First-principles data

1. amorphous HfO₂ surface with an OH density of 6.7 nm⁻², reaction SiMe3(NEt2) → SiMe3* + NEt2* (with one of the surface's OH pulled off it and onto the Si, so that the unit has no bond to the surface; SiMe3(NEt2) = (diethylamino)trimethylsilane), in-plane cell area 1.19 nm², pressure of the gas 10 Pa: transition-state theory on r2SCAN+rVV10 (remark: this method missed its lab check on sticking probabilities; a product has no bond to the surface, and might desorb; one patch of a glass that a learned potential made; the product can fall back, so it assumes a further step that takes 1 s; with estimated vibrations) common logarithm of the net per-site reaction rate in s⁻¹ at 150 °C, competition from other reactions ignored -11.5, common logarithm of the net per-site reaction rate in s⁻¹ at 250 °C, competition from other reactions ignored -12.2, common logarithm of the net per-site reaction rate in s⁻¹ at 350 °C, competition from other reactions ignored -13.0, common logarithm of the net per-site reaction rate in s⁻¹ at 450 °C, competition from other reactions ignored -13.6